Calculated properties

## Ruddlesden-Popper Ba2ZrO4 [I4/mmm]
an optimally tuned hybrid (PBE-based) results
tuned share of exact exchange at short range: 23.4 %
spread of the Wannier function that it's tuned on: 1.65 Å²

## GaNb$_{4}$C$_{3}$ [P6$_{3}$/mmc]
r2SCAN+rVV10 results
density: 7.74 g/cm³
energy above competing phases: -15 meV/atom
cohesive energy: 7.34 eV/atom
states at Fermi level: 0.28 per eV per atom